{"formula": "silicon (001) (clean, 2x1 reconstruction)", "case": "band of the symmetric Si-Cl stretch of Cl bonded to Si (mixed with the motion of the slab's own bonds; Si-Si stretch of Si bonded to three Cl and Si; the lower in wavenumber of 2 such; one mode per cell) at the reacting site after the step SiHCl3(g) → SiCl3* + H* (at the two atoms of one dimer (bare Si and bare Si)), 2.4 nm² surface cell", "xc": "rev-vdW-DF2", "remark": "the product may have lower forms; less sure, as it couples to atoms that were held", "harmonic wavenumber [cm-1]": 356}
{"formula": "(101) surface of α-cristobalite SiO2 with 4.9 Q³ silanols/nm²", "case": "band of the bend of OH bonded to Zr (mixed with the motion of the slab's own bonds; torsion of OH bonded to Si; one mode per cell) at the reacting site before the step Zr-O-H* + HfCl4 → Zr-O-HfCl3* + HCl (earlier: ZrCl4 binds at O-H and loses Cl as HCl, then H2O replaces the grafted group's Cl with OH, releasing HCl (three times)), 1.6 nm² surface cell", "xc": "r²SCAN+rVV10", "remark": "such values missed their lab check in r2SCAN+rVV10; less sure, as it couples to atoms that were held", "harmonic wavenumber [cm-1]": 643}
{"formula": "bare monoclinic HfO2(-111)", "case": "band of the Hf-F stretch of F bonded to Hf and Mo (mixed with the Mo-F stretch of F bonded to Hf and Mo; the 2nd highest in wavenumber of 3 such; one mode per cell) at the reacting site after the step MoF6 → MoF5* + F*, 1.3 nm² cell", "xc": "r²SCAN+rVV10", "remark": "such values missed their lab check in r2SCAN+rVV10; other bonds also changed, which the equation doesn't show; the product may have lower forms", "harmonic wavenumber [cm-1]": 466}
{"formula": "clean (100) face of germanium with p(2×2)-ordered buckled dimers", "case": "band of the N-C stretch of CH3 bonded to N (mixed with the rock of CH3 bonded to N; N-C stretch of CH2 bonded to C and N; the 2nd highest in wavenumber of 3 such; one mode per cell) at the reacting site after the step Hf(NEtMe)4 → Hf(NEtMe)3* + NEtMe*, 1.3 nm² surface cell", "xc": "r²SCAN+rVV10", "remark": "the product may have lower forms", "harmonic wavenumber [cm-1]": 1131}
{"formula": "bare InP(110)", "case": "band of the symmetric Mo-O stretch of O bonded to In and Mo (one mode per cell) at the reacting site after the step MoO2Cl2 → MoO2Cl* + Cl*, 1.5 nm² cell", "xc": "r²SCAN+rVV10", "remark": "the product may have lower forms", "harmonic wavenumber [cm-1]": 909}
{"formula": "zinc-blende GaAs", "sg": "F-43m", "case": "Si on Ga's site next to a vacancy of Ga, charge 0, Cs symmetry, local vibrational mode: the highest of 3", "xc": "PBEsol at r²SCAN's lattice", "remark": "the ground state's spin is unsure", "harmonic wavenumber (64-site cell, one k-point) [cm-1]": 371}
{"formula": "amorphous Si3N4 with 4.3 F and 4.3 NH per nm²", "case": "band of the antisymmetric Si-N stretch of NH bonded to two Si (one mode per cell), 1.2 nm² surface cell", "xc": "DFT (PBEsol)", "remark": "such values missed their lab check in r2SCAN+rVV10; one small patch, and a learned potential made the glass", "harmonic wavenumber [cm-1]": 934}
{"formula": "3C-SiC", "sg": "F-43m", "case": "C on Si's site next to P on Si's site, 3C polytype, charge +1, Cs symmetry, local vibrational mode: the 2nd highest of 6, mostly of atoms other than the defect's C and P, in a phonon gap", "xc": "RPBE at r²SCAN's lattice", "remark": "its lab check passed, but had no case like this", "harmonic wavenumber [cm-1]": 719}
{"formula": "uncovered (0001) face of ruthenium", "case": "band of the antisymmetric stretch of H bonded to Ru and Si (mixed with the symmetric stretch of H bonded to Ru and Si; 2 modes per cell) at the reacting site after the step SiH3(NiPr2) → SiH3* + NiPr2*, 1.0 nm² surface cell", "xc": "r²SCAN+rVV10", "remark": "such values missed their lab check in r2SCAN+rVV10; the product may have lower forms", "harmonic wavenumber (intensity-weighted mean) [cm-1]": 923, "harmonic wavenumber with D in place of H [cm-1]": 662}
{"formula": "zinc-blende GaP", "sg": "F-43m", "case": "N on P's site next to a vacancy of P, charge +1, C1 symmetry, local vibrational mode: the highest of 3, mainly a stretch of Ga-N", "xc": "HSE06 at r²SCAN's lattice", "harmonic wavenumber (64-site cell, one k-point) [cm-1]": 568}
{"formula": "clean (001) surface of Si0.5Ge0.5, 2×1-reconstructed", "case": "band of the Si-Si stretch of SiH2 bonded to two Si (mixed with the Si-Si stretch of SiH3 bonded to Si; one mode per cell) at the reacting site after the step Si2H6(g) → Si2H5* + H* (at the two atoms of one dimer (bare Si and bare Si)), 2.5 nm² surface cell", "xc": "DFT (PBEsol)", "remark": "the product may have lower forms", "harmonic wavenumber [cm-1]": 459}
{"formula": "amorphous InGaZnO4 surface carrying 6.9 × 10¹⁴ OH/cm²", "case": "band of the O-H stretch of weakly hydrogen-bonded OH bonded to Ga and W (one mode per cell) at the reacting site after the step O-H* + WF6 → O-WF5* + HF, 1.2 nm² surface cell", "xc": "r²SCAN+rVV10", "remark": "such values missed their lab check in r2SCAN+rVV10; one small patch, and a learned potential made the glass; the product may have lower forms", "harmonic wavenumber [cm-1]": 3647, "harmonic wavenumber with D in place of H [cm-1]": 2656}